Relaxed structures from a DFT study of an O vacancy near the interface of HfO2/SiO2 on Si(110)

They can include metastable forms and reference structures, such as a clean host or a free molecule. Learned potentials proposed many of the starting structures, and made any amorphous part.

A reaction's end (H5Hf34O129Si122, charge +1), relaxed in r2SCAN:
290
Lattice="10.8885 0 0 0 11.549 0 -0.6497 0.8591 35.8661" pbc="T T T"
Si 2.405 5.85 0.165
Si 6.711 7.969 0.246
Si 6.761 3.954 0.319
Si 8.02 5.995 0.251
Si 1.187 7.906 0.315
Si 2.546 9.863 0.251
Si 7.91 10.027 0.325
Si 6.504 0.365 0.513
Si 8.102 2.044 0.506
Si 2.586 2.13 0.456
Si 1.11 3.937 0.523
Si 1.23 0.223 0.551
Si 3.933 5.958 2.071
Si 5.311 7.903 2.174
Si 3.895 9.796 2.217
Si 5.36 4.064 2.252
Si 9.338 5.973 2.252
Si 10.726 7.908 2.274
Si 9.332 9.845 2.257
Si 5.188 0.202 2.392
Si 10.763 0.166 2.439
Si 9.435 2.095 2.407
Si 3.937 2.176 2.36
Si 10.697 4.051 2.431
Si 2.596 5.981 4.104
Si 6.646 0.181 4.235
Si 6.666 4.067 4.21
Si 8.015 5.99 4.196
Si 1.194 7.886 4.2
Si 6.623 7.887 4.153
Si 2.572 9.79 4.191
Si 7.999 9.802 4.202
Si 1.251 0.182 4.291
Si 7.99 2.115 4.252
Si 2.548 2.154 4.253
Si 1.211 4.084 4.293
Si 5.286 0.195 6.143
Si 3.941 2.133 6.144
Si 5.293 4.059 6.121
Si 3.921 5.975 6.085
Si 9.367 5.984 6.13
Si 5.287 7.887 6.09
Si 10.749 7.889 6.145
Si 3.942 9.809 6.121
Si 9.367 9.806 6.136
Si 10.73 0.189 6.151
Si 9.375 2.125 6.171
Si 10.73 4.064 6.211
Si 6.647 4.049 8.049
Si 7.998 5.981 8.04
Si 6.618 7.886 8.025
Si 1.235 11.738 8.023
Si 6.64 0.201 8.064
Si 2.582 2.127 8.065
Si 8.008 2.127 8.1
Si 1.219 4.048 8.134
Si 2.588 5.961 8.06
Si 1.238 7.899 8.059
Si 2.595 9.819 8.064
Si 7.983 9.805 8.058
Si 9.422 5.996 9.91
Si 10.705 11.725 9.863
Si 3.904 2.134 10.015
Si 9.415 2.121 10.01
Si 5.32 4.025 9.996
Si 3.927 5.929 10.025
Si -0.128 7.916 9.969
Si 5.259 7.882 9.954
Si 3.923 9.824 10.033
Si 9.36 9.812 9.972
Si 5.283 11.751 9.985
Si -0.153 4.071 10.068
Si 1.129 11.728 11.749
Si 2.375 2.164 11.841
Si 6.871 4.019 11.796
Si 8.104 5.995 11.812
Si 6.711 7.874 11.788
Si 1.253 7.868 11.882
Si 8.045 9.817 11.941
Si 6.689 11.769 11.864
Si 8.129 2.058 11.986
Si 2.553 5.939 11.981
Si 2.532 9.844 11.973
Si 1.04 4.067 12.127
Si 5.383 4.094 13.511
Si 5.171 0.434 13.615
Si 3.843 2.332 13.582
Si 5.384 8.003 13.683
Si -0.122 11.701 13.701
Si 4.076 6.003 13.789
Si 9.301 5.99 13.823
Si -0.057 7.779 13.797
Si 9.499 9.678 13.841
Si 4.104 9.927 13.753
Si 9.243 1.896 14.122
Si 10.475 3.99 14.168
O 1.245 11.827 14.682
H 5.863 0.71 14.879
H 8.313 6.209 14.92
O 6.348 8.313 14.986
O 3.291 2.77 15.119
O 5.648 3.945 15.189
O 0.853 7.802 15.211
O 3.513 5.472 15.291
O 8.76 9.328 15.293
O 8.253 1.465 15.41
O 3.853 9.736 15.389
O 0.308 4.235 15.679
Si 4.118 4.024 15.807
Si 7.281 9.214 15.933
O 6.845 10.768 16.138
Si 1.238 11.524 16.252
O 0.415 10.143 16.434
Si 7.611 0.576 16.621
Si 0.934 8.617 16.591
Si 3.444 9.932 16.913
O 0.469 1.147 17.003
O 2.674 11.364 16.971
Si -0.05 4.515 17.213
O 2.429 8.69 17.221
O 4.062 3.895 17.408
O 9.503 5.43 17.394
O 7.21 8.468 17.364
O 6.521 1.408 17.523
O -0.026 7.996 17.714
O 8.777 11.657 17.661
O 1.178 5.213 18.035
O 10.446 3.194 18.065
O 4.534 9.959 18.118
Si 0.453 1.911 18.393
Si 8.696 5.759 18.727
O 7.098 5.865 18.671
O 1.941 2.277 18.984
Si 6.496 1.796 19.098
O 9.02 7.32 19.228
Hf 6.865 7.937 19.177
O 7.26 3.179 19.338
Hf 3.58 3.571 19.257
Si 10.529 7.994 19.27
Hf 9.111 11.123 19.502
Si 1.353 5.543 19.639
O -0.115 1.023 19.656
O 4.974 2.066 19.726
O 4.789 7.941 19.682
Si 4.232 9.519 19.667
O 2.963 5.516 19.885
O 7.704 9.621 19.887
O 7.243 0.625 19.985
O 0.678 6.987 20.007
O 10.394 9.439 19.996
O 9.018 4.947 20.103
O 2.734 9.825 20.152
H 5.063 4.742 20.383
O 0.638 4.379 20.501
Hf 7.024 4.577 20.709
O 5.22 10.165 20.771
O 6.616 6.642 21.028
Hf 1.577 1.49 21.107
O 3 2.981 21.134
Hf 4.445 6.708 21.461
O 9.022 11.297 21.538
Hf 6.901 10.786 21.632
O 3.148 12.062 21.826
Hf 10.12 4.637 21.931
Hf 4.545 2.129 22.043
O 6.283 3.19 22.04
O 3.086 7.997 22.03
O 0.712 11.237 22.009
O 9.532 7.44 22.094
Hf 9.967 9.435 22.238
Hf 2.473 10.039 22.157
O 8.089 5.025 22.517
O 7.783 9.198 22.581
O 5.652 12.048 22.635
O 9.405 2.868 22.657
O 0.982 2.216 22.836
O 3.427 5.567 22.77
Hf 7.72 7.119 22.824
O 0.934 8.795 22.946
O 0.522 5.544 23.01
O 5.596 7.462 23.096
Hf 10.103 0.897 23.249
Hf 1.746 6.999 23.482
O 3.719 2.921 23.745
Hf 7.537 2.949 23.739
O 3.771 10.04 23.771
O 8.195 1.006 23.885
O 9.762 10.502 23.894
O 5.967 4.725 24.438
Hf 4.001 4.875 24.563
Hf 4.878 8.523 24.649
O 6.287 10.142 24.611
Hf 4.967 11.698 24.598
O 8.325 6.755 24.746
O 6.008 1.925 24.773
Hf 1.888 2.318 24.779
O 3.336 7.119 24.801
O 0.17 1.164 25.015
O 3.126 0.789 25.268
O 2.064 4.305 25.29
O 0.686 6.836 25.353
Hf 8.268 10.541 25.429
O 7.948 3.543 25.616
Hf 7.142 5.469 26.024
O 5.852 7.104 26.002
O 9.726 9.236 26.01
Hf 9.796 7.356 26.127
O 8.855 12.043 26.488
O 4.515 9.267 26.619
O 5.303 11.833 26.64
Hf 6.43 2.356 26.737
O 3.879 5.444 26.661
Hf 1.729 5.697 26.843
O 1.585 2.059 26.897
O 7.363 9.803 27.064
Hf -0.117 12.077 27.061
O 4.388 2.585 27.175
O 8.572 6.159 27.327
Hf 3.25 0.81 27.43
O 6.22 4.293 27.391
O 1.731 10.856 27.387
Hf 4.463 7.361 27.489
O 0.13 4.664 27.573
O 2.454 7.574 27.608
O -0.098 7.397 27.966
Hf 5.747 10.219 27.956
Hf 1.112 9.058 28.271
Hf 4.39 4.189 28.431
O 6.791 1.714 28.533
O -0.444 1.761 28.493
O 2.449 4.563 28.484
O 10.362 10.451 28.46
Hf 1.022 3.049 28.732
Hf 9.757 5.675 28.991
O 4.897 6.067 29.041
O 5.373 8.513 28.957
O 4.301 11.456 29.016
O 2.63 1.839 29.264
O 7.991 11.314 29.586
O 8.241 4.628 29.733
Si 9.449 10.634 29.803
Si 7.292 1.184 29.963
O 0.183 4.363 30.135
O 1.714 8.976 30.079
O 4.679 3.303 30.307
O 9.094 9.167 30.271
Hf 4.1 1.153 30.614
O 8.34 2.197 30.629
O 9.741 6.769 30.63
Hf 5.343 7.207 30.669
O 6.025 0.918 30.921
O -0.539 11.46 30.851
Si 8.163 3.746 31.082
O 7.209 7.492 31.088
Si 8.763 7.907 31.205
O 3.974 8.407 31.363
Si 2.379 8.477 31.494
O 0.404 2.301 31.574
Si 0.045 3.89 31.704
Si 5.178 4.038 31.722
O 4.799 5.583 31.724
O 6.777 3.902 31.885
O 1.797 7.015 31.874
Si -0.251 0.887 32.094
O 9.385 4.086 32.113
O 3.28 11.746 32.105
O 1.108 4.637 32.658
O 9.025 8.377 32.727
O 1.971 9.487 32.674
O 4.411 3.061 32.791
O 9.269 1.124 32.911
Si 2.259 11.011 33.13
O 0.842 11.774 33.06
Si 1.288 6.185 33.161
O -0.186 6.623 33.624
Si 9.591 7.694 34.062
Si 4.35 3.033 34.432
O 2.274 6.409 34.446
Si 8.968 1.152 34.494
O 2.733 10.951 34.685
O 8.417 6.903 34.842
O 8.149 2.493 34.909
O 2.806 3.051 34.904
O 5.119 4.389 34.91
H 5.151 8.805 34.926
O 8.192 11.326 34.886
O 5.036 1.668 34.985
O -0.613 8.836 34.981
O -0.49 1.255 35.2
H -0.487 4.627 35.249

A reaction's end (H5Hf34O129Si122, charge +1), relaxed in r2SCAN:
290
Lattice="10.8885 0 0 0 11.549 0 -0.6497 0.8591 35.8661" pbc="T T T"
Si 2.411 5.852 0.165
Si 8.022 6.012 0.24
Si 2.544 9.875 0.249
Si 6.768 3.964 0.318
Si 1.198 7.911 0.312
Si 6.72 7.988 0.254
Si 7.928 10.04 0.343
Si 6.521 0.376 0.53
Si 2.593 2.136 0.482
Si 8.113 2.062 0.522
Si 1.118 3.943 0.538
Si 1.234 0.234 0.56
Si 3.947 5.97 2.069
Si 9.348 5.985 2.244
Si 5.322 7.917 2.178
Si 3.908 9.809 2.211
Si 5.376 4.078 2.257
Si 10.741 7.918 2.275
Si 9.347 9.854 2.27
Si 5.203 0.212 2.406
Si 10.768 0.181 2.445
Si 9.446 2.112 2.42
Si 3.957 2.188 2.374
Si 10.708 4.065 2.444
Si 2.617 5.995 4.105
Si 6.664 0.193 4.247
Si 6.683 4.083 4.216
Si 8.033 6.004 4.194
Si 1.213 7.899 4.2
Si 6.64 7.9 4.156
Si 2.59 9.803 4.186
Si 8.016 9.814 4.213
Si 1.271 0.196 4.289
Si 8.003 2.13 4.26
Si 2.568 2.168 4.265
Si 1.232 4.099 4.299
Si 5.315 4.075 6.132
Si 3.943 5.991 6.087
Si 9.392 5.998 6.127
Si 5.31 7.901 6.095
Si 10.772 7.904 6.147
Si 3.963 9.822 6.118
Si 9.392 9.822 6.14
Si 5.307 0.209 6.156
Si 10.755 0.204 6.153
Si 3.963 2.148 6.155
Si 9.4 2.141 6.168
Si 10.755 4.079 6.216
Si 1.264 0.206 8.025
Si 8.029 5.995 8.038
Si 6.653 7.901 8.023
Si 6.668 0.217 8.074
Si 2.611 2.145 8.078
Si 8.037 2.143 8.093
Si 1.246 4.063 8.138
Si 6.676 4.065 8.059
Si 2.615 5.978 8.062
Si 1.262 7.915 8.062
Si 2.62 9.833 8.061
Si 8.014 9.824 8.064
Si 9.452 6.007 9.91
Si -0.146 11.744 9.87
Si 9.445 2.138 9.995
Si 3.941 2.156 10.026
Si 5.357 4.044 10.014
Si 3.965 5.948 10.02
Si -0.104 7.932 9.973
Si 5.302 7.897 9.95
Si 3.966 9.835 10.018
Si 9.391 9.835 9.977
Si 5.312 11.77 9.998
Si -0.119 4.086 10.073
Si 1.203 11.74 11.735
Si 6.893 4.04 11.834
Si 8.138 6.011 11.814
Si 6.755 7.894 11.786
Si 2.431 2.186 11.862
Si 1.287 7.881 11.877
Si 2.579 9.845 11.949
Si 8.07 9.85 11.943
Si 6.697 11.789 11.895
Si 8.154 2.074 11.957
Si 2.598 5.961 11.973
Si 1.091 4.091 12.127
Si 3.871 2.352 13.638
Si 5.409 4.112 13.565
Si 5.178 0.433 13.667
Si 5.435 8.021 13.681
Si -0.021 11.71 13.688
Si 4.106 6.029 13.793
Si 9.34 6.016 13.818
Si -0.031 7.815 13.786
Si 9.541 9.716 13.824
Si 4.117 9.911 13.75
Si 9.36 1.914 14.018
Si 10.524 4.022 14.155
O 1.312 11.857 14.709
H 5.881 0.668 14.934
H 8.352 6.227 14.916
O 6.399 8.37 14.975
O 3.303 2.807 15.163
O 5.637 4.001 15.249
O 0.847 7.893 15.215
O 8.398 1.418 15.292
O 3.5 5.52 15.28
O 8.824 9.363 15.29
O 3.793 9.616 15.367
O 0.298 4.234 15.688
Si 4.095 4.088 15.859
Si 7.349 9.23 15.942
O 6.937 10.793 16.182
Si 1.332 11.592 16.288
Si 7.804 0.582 16.54
O 0.464 10.239 16.501
Si 0.885 8.676 16.613
Si 3.442 9.852 16.898
O 2.799 11.354 16.953
O 0.692 1.258 17.071
Si -0.066 4.515 17.225
O 2.371 8.687 17.28
O 6.802 1.582 17.357
O 9.445 5.381 17.385
O 7.267 8.457 17.355
O 4.016 4.013 17.453
O 8.943 11.666 17.598
O -0.147 8.058 17.675
O 1.14 5.282 18.004
O 10.475 3.195 18.1
O 4.543 9.886 18.094
H 4.202 0.829 18.238
Si 0.567 1.982 18.492
O 7.021 5.903 18.605
Si 8.606 5.699 18.706
O 4.653 1.343 18.926
Si 6.289 1.635 18.872
O 1.971 2.396 19.191
Hf 6.861 7.956 19.173
O 9.021 7.219 19.29
Si 10.503 7.969 19.251
O 6.117 3.186 19.397
Hf 3.991 3.73 19.39
Hf 9.21 11.145 19.455
Si 1.367 5.557 19.602
O -0.038 1.002 19.676
O 4.754 7.923 19.693
Si 4.232 9.508 19.669
O 7.762 9.669 19.788
O 7.224 0.732 19.86
O 2.964 5.496 19.93
O 0.746 7.045 19.94
O 8.789 4.72 19.999
O 10.391 9.419 19.988
O 2.783 9.944 20.202
O 0.544 4.494 20.487
O 5.306 10.154 20.675
Hf 6.817 4.583 20.752
O 6.63 6.68 21.01
O 3.46 2.751 21.094
Hf 1.765 1.444 21.152
Hf 4.432 6.631 21.411
Hf 6.95 10.802 21.539
O 9.033 11.348 21.482
Hf 10.039 4.729 21.899
O 3.014 7.981 22.01
O 0.744 11.218 21.997
O 6.318 3.069 22.051
O 9.523 7.4 22.07
Hf 9.973 9.423 22.206
Hf 2.475 9.996 22.232
O 3.209 12.03 22.163
Hf 4.623 2.086 22.536
O 7.991 5.033 22.537
O 7.778 9.201 22.488
O 9.463 2.939 22.675
O 5.726 11.888 22.702
O 1.056 2.216 22.806
O 3.334 5.61 22.83
Hf 7.687 7.134 22.804
O 0.453 5.547 23.025
O 0.89 8.793 22.988
O 5.578 7.409 23.107
Hf 10.133 0.921 23.204
Hf 1.729 6.976 23.466
Hf 7.596 2.969 23.707
O 9.714 10.514 23.841
O 8.232 1.082 23.871
O 3.579 3.068 23.902
O 3.784 9.951 23.861
O 5.883 4.746 24.465
O 5.844 1.93 24.613
Hf 3.926 4.98 24.65
Hf 4.903 8.428 24.681
O 6.347 10.011 24.67
Hf 4.997 11.52 24.656
Hf 1.861 2.342 24.847
O 8.275 6.809 24.75
O 3.296 7.137 24.846
O 0.155 1.153 24.996
O 3.166 0.793 25.291
O 1.978 4.337 25.393
O 0.652 6.808 25.37
Hf 8.31 10.456 25.455
O 7.864 3.509 25.622
Hf 7.1 5.461 26.019
O 9.841 9.242 26.015
O 5.8 7.07 26.062
Hf 9.78 7.346 26.113
O 8.845 11.989 26.473
O 5.434 11.846 26.642
Hf 6.323 2.361 26.662
O 3.795 5.495 26.745
O 4.554 9.297 26.668
O 1.549 2.018 26.926
Hf 1.644 5.716 26.925
O 7.423 9.675 27.086
Hf -0.134 12.048 27.054
O 4.318 2.573 27.187
O 8.551 6.138 27.312
Hf 3.227 0.778 27.438
O 6.127 4.315 27.351
O 1.693 10.838 27.406
O 0.07 4.61 27.615
Hf 4.429 7.396 27.558
O 2.433 7.619 27.66
O -0.083 7.32 27.946
Hf 5.837 10.199 27.997
Hf 1.056 9.049 28.284
Hf 4.342 4.2 28.442
O -0.483 1.717 28.494
O 6.788 1.882 28.486
O 2.393 4.527 28.534
O 10.295 10.413 28.469
Hf 0.967 3.016 28.775
Hf 9.704 5.66 28.994
O 5.415 8.515 29.009
O 4.317 11.449 28.988
O 4.852 6.07 29.09
O 2.584 1.782 29.275
O 7.896 11.367 29.431
O 8.181 4.654 29.77
Si 9.323 10.636 29.758
Si 7.257 1.256 29.885
O 1.629 8.977 30.106
O 0.128 4.369 30.153
O 4.616 3.3 30.32
O 8.841 9.212 30.257
Hf 4.07 1.134 30.598
O 8.326 2.204 30.612
O 9.703 6.845 30.573
Hf 5.31 7.184 30.724
O 10.195 11.453 30.834
O 6.008 0.955 30.856
Si 8.122 3.744 31.099
O 7.167 7.43 31.212
Si 8.7 7.926 31.21
O 3.918 8.394 31.344
O 0.351 2.285 31.523
Si 2.324 8.457 31.498
Si 0.001 3.877 31.713
Si 5.132 4.016 31.737
O 4.755 5.561 31.765
O 6.731 3.869 31.895
O 1.76 6.984 31.869
Si -0.316 0.874 32.057
O 9.344 4.078 32.133
O 3.259 11.706 32.082
O 1.072 4.607 32.672
O 9.068 8.417 32.705
O 1.946 9.452 32.701
O 4.383 3.034 32.811
O 9.243 1.153 32.919
O 0.8 11.741 32.978
Si 2.221 10.994 33.106
Si 1.262 6.161 33.164
O -0.209 6.609 33.624
Si 9.593 7.712 34.048
O 2.258 6.394 34.441
Si 8.986 1.169 34.508
Si 4.349 3.025 34.451
O 2.688 10.983 34.664
O 8.396 6.943 34.814
O 8.176 2.509 34.935
O 2.808 3.051 34.93
O 5.124 4.383 34.915
H 5.161 8.835 34.932
O 8.218 11.341 34.91
O 5.043 1.666 35.005
O -0.6 8.838 34.976
O -0.452 1.263 35.176
H -0.477 4.628 35.264

A reaction's end (H5Hf34O129Si122, charge +1), relaxed in HSE06:
290
Lattice="10.8885 0 0 0 11.549 0 -0.6497 0.8591 35.8661" pbc="T T T"
Si 2.405 5.854 0.192
Si 8.024 5.998 0.29
Si 1.184 7.907 0.336
Si 6.718 7.973 0.271
Si 2.551 9.859 0.264
Si 7.912 10.035 0.342
Si 6.77 3.958 0.356
Si 6.51 0.376 0.529
Si 8.114 2.046 0.528
Si 2.594 2.133 0.478
Si 1.24 0.222 0.57
Si 1.118 3.939 0.551
Si 3.937 5.96 2.09
Si 5.314 7.904 2.191
Si 3.9 9.796 2.23
Si 5.36 4.064 2.275
Si 9.345 5.977 2.279
Si 10.726 7.915 2.292
Si 9.335 9.851 2.271
Si 5.19 0.203 2.405
Si 9.445 2.096 2.428
Si 3.941 2.175 2.382
Si 10.771 0.168 2.457
Si 10.701 4.054 2.453
Si 2.598 5.983 4.115
Si 6.649 0.181 4.243
Si 6.669 4.068 4.225
Si 8.015 5.992 4.211
Si 1.198 7.888 4.211
Si 6.627 7.888 4.165
Si 2.576 9.79 4.2
Si 8 9.804 4.21
Si 1.256 0.181 4.306
Si 7.991 2.115 4.262
Si 2.548 2.154 4.268
Si 1.216 4.086 4.31
Si 5.286 0.195 6.144
Si 5.293 4.059 6.127
Si 3.923 5.974 6.09
Si 9.369 5.984 6.138
Si 5.288 7.886 6.098
Si 10.748 7.889 6.149
Si 3.945 9.808 6.125
Si 9.368 9.805 6.139
Si 10.728 0.188 6.157
Si 3.943 2.132 6.151
Si 9.377 2.125 6.177
Si 10.73 4.064 6.22
Si 6.647 4.047 8.05
Si 7.997 5.979 8.039
Si 6.619 7.884 8.028
Si 1.238 11.737 8.022
Si 6.642 0.199 8.059
Si 2.581 2.126 8.065
Si 8.008 2.126 8.101
Si 1.22 4.045 8.136
Si 2.587 5.959 8.059
Si 1.24 7.898 8.057
Si 2.593 9.817 8.06
Si 7.983 9.803 8.055
Si 9.425 5.993 9.9
Si 5.255 7.879 9.949
Si 10.707 11.723 9.857
Si 3.903 2.131 10.009
Si 9.417 2.117 10.005
Si 5.315 4.022 9.988
Si 3.924 5.926 10.02
Si -0.127 7.913 9.961
Si 3.92 9.821 10.024
Si 9.364 9.809 9.96
Si 5.277 11.747 9.969
Si -0.154 4.067 10.064
Si 1.129 11.726 11.741
Si 2.376 2.161 11.834
Si 6.871 4.015 11.776
Si 8.099 5.991 11.79
Si 6.711 7.872 11.777
Si 6.685 11.761 11.838
Si 1.251 7.862 11.87
Si 8.042 9.814 11.918
Si 8.12 2.051 11.968
Si 2.55 5.933 11.971
Si 2.526 9.838 11.957
Si 1.04 4.062 12.118
Si 5.387 4.095 13.491
Si 5.172 0.423 13.588
Si 3.856 2.331 13.566
Si 5.383 8.002 13.671
Si 4.099 9.92 13.729
Si -0.135 11.696 13.682
Si 4.081 5.998 13.771
Si 9.291 5.979 13.796
Si -0.073 7.769 13.775
Si 9.489 9.672 13.818
Si 9.231 1.89 14.099
Si 10.462 3.981 14.142
O 1.223 11.831 14.669
H 5.882 0.672 14.845
H 8.307 6.19 14.896
O 6.33 8.321 14.981
O 3.31 2.769 15.099
O 5.656 3.952 15.164
O 0.824 7.782 15.192
O 3.525 5.469 15.27
O 8.739 9.327 15.259
O 8.255 1.462 15.396
O 3.839 9.732 15.362
O 0.273 4.223 15.659
Si 4.131 4.024 15.787
Si 7.271 9.218 15.92
O 6.849 10.774 16.136
Si 1.228 11.509 16.232
O 0.408 10.127 16.395
Si 7.618 0.58 16.613
Si 0.919 8.603 16.564
Si 3.428 9.913 16.884
O 2.661 11.342 16.946
O 0.467 1.121 17.002
Si -0.078 4.498 17.194
O 2.415 8.671 17.182
O 4.069 3.891 17.386
O 9.474 5.405 17.385
O 7.205 8.474 17.351
O 6.535 1.417 17.515
O -0.034 8.002 17.7
O 8.78 11.661 17.652
O 10.437 3.172 18.04
O 1.143 5.201 18.012
O 4.507 9.934 18.096
Si 0.451 1.9 18.38
Si 8.684 5.751 18.721
O 7.089 5.869 18.672
O 1.934 2.271 18.967
Si 6.505 1.802 19.088
Hf 3.571 3.561 19.228
O 9.015 7.313 19.209
Hf 6.866 7.94 19.162
O 7.258 3.186 19.337
Si 10.523 7.987 19.254
Hf 9.111 11.12 19.488
O -0.112 1.019 19.647
Si 1.334 5.527 19.612
O 4.984 2.07 19.713
O 4.791 7.944 19.683
Si 4.228 9.518 19.653
O 2.941 5.485 19.843
O 7.708 9.622 19.874
O 7.252 0.63 19.971
O 0.669 6.974 19.981
O 10.387 9.427 19.985
O 9.006 4.949 20.098
O 2.741 9.821 20.157
H 5.047 4.757 20.399
O 0.618 4.375 20.486
Hf 7.017 4.58 20.707
O 5.231 10.178 20.73
O 6.617 6.65 21.025
Hf 1.575 1.479 21.096
O 3.001 2.962 21.106
Hf 4.457 6.724 21.47
O 9.021 11.291 21.525
Hf 6.903 10.789 21.61
O 3.143 12.059 21.827
Hf 10.115 4.641 21.926
Hf 4.546 2.124 22.021
O 6.284 3.19 22.04
O 3.091 8.003 22.041
O 0.708 11.231 21.999
O 9.53 7.452 22.106
Hf 9.965 9.442 22.236
Hf 2.47 10.038 22.159
O 8.085 5.033 22.502
O 7.776 9.204 22.57
O 5.65 12.045 22.628
O 9.407 2.884 22.679
O 0.979 2.203 22.822
O 3.431 5.573 22.758
Hf 7.722 7.122 22.821
O 0.934 8.797 22.942
O 0.523 5.55 22.991
O 5.598 7.459 23.096
Hf 10.1 0.9 23.254
Hf 1.745 6.998 23.475
O 3.721 2.919 23.725
Hf 7.53 2.943 23.744
O 3.769 10.038 23.775
O 8.192 1.012 23.869
O 9.759 10.509 23.89
O 5.964 4.718 24.447
Hf 3.999 4.877 24.55
O 6.274 10.138 24.621
Hf 4.958 11.696 24.591
O 8.318 6.731 24.744
Hf 4.874 8.52 24.651
O 6.012 1.911 24.788
Hf 1.891 2.319 24.763
O 3.336 7.103 24.797
O 0.18 1.171 25.009
O 3.123 0.8 25.261
O 2.078 4.303 25.278
O 0.69 6.822 25.35
Hf 8.261 10.53 25.434
O 7.932 3.536 25.622
Hf 7.133 5.46 26.027
O 5.849 7.102 26.003
O 9.678 9.198 25.99
Hf 9.795 7.327 26.121
O 8.889 12.027 26.466
O 4.499 9.249 26.609
O 5.262 11.823 26.636
Hf 6.423 2.353 26.747
O 3.885 5.436 26.662
Hf 1.741 5.692 26.835
O 1.59 2.065 26.891
O 7.345 9.85 27.086
Hf -0.104 12.084 27.059
O 4.398 2.579 27.209
O 8.577 6.144 27.322
Hf 3.242 0.818 27.427
O 6.222 4.283 27.406
O 1.728 10.853 27.382
Hf 4.456 7.353 27.487
O 0.138 4.68 27.58
O 2.446 7.561 27.605
Hf 5.709 10.223 27.946
O -0.111 7.411 27.963
Hf 1.111 9.056 28.281
Hf 4.394 4.197 28.445
O 6.826 1.652 28.511
O -0.434 1.775 28.481
O 2.454 4.563 28.48
O -0.506 10.465 28.48
Hf 1.026 3.059 28.728
Hf 9.757 5.682 28.997
O 4.899 6.075 29.043
O 5.342 8.517 28.95
O 4.282 11.455 29.014
O 2.627 1.843 29.266
O 8.247 4.63 29.736
O 8.038 11.309 29.652
Si 9.503 10.659 29.844
Si 7.309 1.171 29.965
O 0.185 4.367 30.139
O 1.735 8.961 30.077
O 4.674 3.307 30.328
O 9.205 9.194 30.348
Hf 4.099 1.154 30.61
O 8.33 2.206 30.633
O 9.718 6.771 30.634
Hf 5.351 7.229 30.666
O 6.023 0.914 30.896
O -0.477 11.504 30.865
Si 8.166 3.752 31.083
O 7.212 7.575 31.051
Si 8.773 7.926 31.224
O 3.979 8.407 31.38
Si 2.386 8.491 31.505
O 0.418 2.329 31.612
Si 0.048 3.912 31.713
Si 5.186 4.051 31.735
O 4.827 5.598 31.718
O 6.783 3.912 31.885
O 1.792 7.044 31.913
Si -0.223 0.913 32.126
O 9.386 4.097 32.111
O 3.301 11.771 32.126
O 1.105 4.665 32.663
O 1.98 9.524 32.659
O 4.425 3.099 32.823
O 8.997 8.342 32.764
O 9.29 1.126 32.936
Si 2.28 11.032 33.144
O 0.874 11.81 33.09
Si 1.287 6.202 33.189
O -0.186 6.623 33.66
Si 9.584 7.683 34.097
Si 8.975 1.15 34.516
Si 4.364 3.058 34.46
O 2.27 6.419 34.475
O 2.741 10.937 34.701
O 8.166 2.493 34.938
O 2.823 3.069 34.938
O 5.132 4.406 34.947
O 8.421 6.894 34.887
H 5.167 8.803 34.945
O 8.184 11.333 34.899
O 5.048 1.691 35.006
O -0.616 8.828 35.005
O -0.491 1.236 35.231
H -0.474 4.63 35.277
